HfTi2ZrO8 in I-4 by revTPSS (remark: doubtful: it includes the strain energy of another functional's geometry) → enthalpy of mixing ΔH_mix from the I-42m end members Hf3ZrO8 and Ti3ZrO8 -47.77 meV/atom